Computed values

Task: estimate the HSE06 result for neutral antisite tin on the lead sublattice (Sn_Pb) (site 2 of 5) in monoclinic Pb₅SnS₃Se₃ in Pm (24-atom cell, chemical potentials of the pure elements) (remark: doubtful: it includes the strain energy of another functional's geometry).
Answer: E_form 0.4 eV

Task: estimate the r2SCAN+D3(BJ)-ATM+SOC result for neutral antisite selenium on the tellurium sublattice (Se_Te) (site 1 of 2) in triclinic InGa₃TeSe₃ in P1 (32-atom cell, chemical potentials of the pure elements) (remark: doubtful: it includes the strain energy of another functional's geometry).
Answer: E_form -0.5 eV

Q: What does SevenNet-l3i5 (machine-learned potential) give for a neutral fluorine vacancy (V_F) (6-fold site) in tetragonal Cs₂KZrOF₅ in I4mm (30-atom cell, chemical potentials of the pure elements)?
A: The E_form is 4.9 eV.

Task: estimate the LDA result for a neutral Zr vacancy in ZrI4 in C2/c (40-atom cell, Zr-rich) (remark: doubtful: it includes the strain energy of another functional's geometry).
Answer: E_form 5.7 eV

Task: estimate the r2SCAN result for a neutral Ti-on-Ni antisite in Hf2TiNi4Ge4 in Immm (33-atom cell, from the pure elements).
Answer: E_form 1.6 eV

Q: What does r2SCAN+rVV10 give for a neutral titanium vacancy (V_Ti) (6-fold site) in Ti₃AlN₂ MAX phase (48-atom cell, chemical potentials of the pure elements)?
A: The E_form is 3.8 eV.

Task: estimate the PET-OMat-S (machine-learned potential) result for a neutral manganese vacancy (V_Mn) in tetragonal Ti₂MnPd₉ in P4/mmm (48-atom cell, chemical potentials of the pure elements).
Answer: E_form 2.0 eV

Q: What does rev-vdW-DF2 give for neutral antisite barium on the calcium sublattice (Ba_Ca) in cubic Ba₇Ca in Fm3̄m (Ba-rich limit, 32-atom supercell)?
A: The E_form is -0.1 eV.

Task: estimate the r2SCAN+D3(BJ) result for neutral interstitial lithium (Liᵢ) in trigonal Cd₂Hg₃ZnSe₆ in P3m1 (36-atom cell, chemical potentials of the pure elements) (remark: doubtful).
Answer: E_form -0.7 eV

Q: What does vdW-DF-C09 give for a neutral S vacancy (site 4 of 4) in TaMoS4 in R3m (24-atom cell, from the pure elements) (remark: doubtful: it includes the strain energy of another functional's geometry)?
A: The E_form is 3.9 eV.

Q: What does r2SCAN give for the neutral germanium self-interstitial (Geᵢ) in tetragonal Ca₂Pt₃AlGe₄ in P4̄m2 (30-atom cell, chemical potentials of the pure elements)?
A: The E_form is 2.7 eV.

Q: What does vdW-DF3-opt2 give for a neutral mercury vacancy (V_Hg) (site 2 of 3) in monoclinic Hg₃ZnSe₂Te₂ in Pm (32-atom cell, chemical potentials of the pure elements)?
A: The E_form is 0.6 eV.

Task: estimate the MACE-MPA-0 (machine-learned potential) result for a neutral tellurium vacancy (V_Te) (site 4 of 7) in trigonal ScGeSb₃Te₇ in P3m1 (36-atom cell, chemical potentials of the pure elements) (remark: doubtful: it includes the strain energy of another functional's geometry).
Answer: E_form 1.9 eV

Task: estimate the OFR2 result for a neutral niobium vacancy (V_Nb) (site 4 of 5) in monoclinic Ta₂Nb₉ in C2/m (Nb-rich limit, 33-atom supercell) (remark: doubtful: it includes the strain energy of another functional's geometry).
Answer: E_form 3.1 eV

Task: estimate the r2SCAN+rVV10 result for a neutral sodium vacancy (V_Na) (9-fold site) in rhombohedral Na₄CdAs₂ in R3̄m (28-atom cell, chemical potentials of the pure elements) (remark: doubtful: it includes the strain energy of another functional's geometry).
Answer: E_form 1.9 eV

Task: estimate the PBEsol+D3(BJ) result for neutral antisite tellurium on the bismuth sublattice (Te_Bi) (site 3 of 4) in monoclinic Bi₄S₃Te₃ in Cm (30-atom cell, chemical potentials of the pure elements) (remark: doubtful: it includes the strain energy of another functional's geometry).
Answer: E_form 1.8 eV